{"formula": "Zn2SSe", "sg": "No. 115", "xc": "PBE+D3(BJ)", "volume [Å³/atom]": 21}
{"formula": "VTaTi2Si4", "sg": "No. 47", "case": "uniaxially strained by -1.5% along [010]", "xc": "r2SCAN", "volume [Å³/atom]": 14}